Calculated properties

zinc-blende CdTe (F-43m), Sn on Te's site by DD-RSH-CAM => shortest Sn–Te separation, defect charge +4 2.96 Å, displacement of Sn from the lattice site in charge state +4 2.34 Å, shortest Sn–Cd separation, defect charge +2 2.83 Å, displacement of Sn from the lattice site in charge state +2 1.80 Å, shortest Sn–Cd separation, defect charge 0 2.76 Å, displacement of Sn from the lattice site in charge state 0 0.07 Å